Simulation summary

| Crystal | Space group | Method | Re(ε) at 633 nm | ε_2 at 633 nm |
|---|---|---|---|---|
| Sc2Ni2Cu | No. 71 | r2SCAN | 0.52 | 21 |